DFT results

We ran DFT-r2SCAN on oxygen diffusing interstitially in VSi₂ (vanadium disilicide) in P6₂22 (at the highest saddle for diffusion in three dimensions, O next to 2 Si and 1 V) (remark: rough, from a coarse k-mesh) and found that its relaxation volume is 12.6 Å³. We ran DFT-r2SCAN on O migration by the interstitial mechanism in TiC in Fm-3m (at rest O takes a site of C and pushes that atom out, at the highest saddle for diffusion in three dimensions, O next to 4 C and 4 Ti) (remark: rough, from a coarse k-mesh) and found that its relaxation volume is 9.3 Å³. We ran DD-r2SCAN on a pair made of an aluminum vacancy and hafnium at the aluminum position in θ-aluminum oxide in C2/m (in its lowest form at each charge) (remark: not checked against measurements) and found that its relaxation volume (charge -1, Fermi level at the valence band top) is 7.4 Å³ and its relaxation volume (charge -1, Fermi level at the conduction band bottom) is 0.2 Å³. When B at a vacancy trap on the Al sublattice of Mo₃Al in Pm-3n (B next to 12 Mo) is calculated with DFT-r2SCAN (remark: rough, from a coarse k-mesh), the relaxation volume is -7.2 Å³. When a pair made of interstitial nickel and an indium substitutional in Si (silicon) (in its lowest form at each charge) is calculated with DFT-HSE06, the relaxation volume (charge 0) is 17.8 Å³, the slope of the formation energy with tensile biaxial strain in the (001) plane (charge 0, minimum over orientations) is -157 meV/%, the slope of the formation energy with tensile biaxial strain in the (001) plane (charge 0, maximum over orientations) is -95 meV/%, the slope of the formation energy with tensile strain under uniaxial stress along [110] (charge 0, minimum over orientations) is -82 meV/% and the slope of the formation energy with tensile strain under uniaxial stress along [110] (charge 0, maximum over orientations) is -7 meV/%. When a pair made of a native oxygen interstitial and zirconium at the yttrium position in cubic yttria (in its lowest form at each charge) is calculated with DFT-HSE06 (remark: not checked against measurements), the relaxation volume (charge +1, Fermi level at the valence band top) is 0.6 Å³, the relaxation volume (charge +1, Fermi level at the conduction band bottom) is 5.2 Å³, the slope of the formation energy with tensile biaxial strain in the (001) plane (charge +1, Fermi level at the valence band top, minimum over orientations) is -47 meV/%, the slope of the formation energy with tensile biaxial strain in the (001) plane (charge +1, Fermi level at the valence band top, maximum over orientations) is 29 meV/%, the slope of the formation energy with tensile strain under uniaxial stress along [110] (charge +1, Fermi level at the valence band top, minimum over orientations) is -63 meV/% and the slope of the formation energy with tensile strain under uniaxial stress along [110] (charge +1, Fermi level at the valence band top, maximum over orientations) is 42 meV/%. When a pair made of hafnium at the silicon position and hafnium at the silicon position in quartz (silica) in P3₂21 (in its lowest form at each charge) is calculated with DD-r2SCAN (remark: depends on the cell's size; not checked against measurements), the relaxation volume (charge +1, Fermi level at the valence band top) is 19.7 Å³ and the relaxation volume (charge +1, Fermi level at the conduction band bottom) is 40.4 Å³. We ran DD-r2SCAN on a pair made of interstitial hydrogen and an aluminum vacancy in AlAs (aluminum arsenide) (in its lowest form at each charge) (remark: the spin is unsure; not checked against measurements) and found that its relaxation volume (charge 0) is 0.0 Å³, its slope of the formation energy with tensile biaxial strain in the (001) plane (charge 0) is 0 meV/%, its slope of the formation energy with tensile strain under uniaxial stress along [110] (charge 0, minimum over orientations) is -13 meV/% and its slope of the formation energy with tensile strain under uniaxial stress along [110] (charge 0, maximum over orientations) is 13 meV/%.